{"compound": "pseudomorphic Al₀.₂₅Ga₀.₇₅N layer on a GaN(0001) substrate", "system": "Ga atom (bonded to 3 N at 1.93 Å; 2.0 Å from the defect's centre; 6.2 Å into the GaN from the interface at the Ga face (0001) of GaN) at an N vacancy (charge +1; 6.2 Å into the GaN from the interface at the N face (000-1) of GaN) in a stack", "method": "r2SCAN ΔSCF on HSE06 geometries", "remark": "atoms' shifts narrowly missed their lab check; one small model of the interface; the alloy is an ordered stand-in", "Ga 2p chemical shift relative to the same atom in the absence of the defect [eV]": 0.54}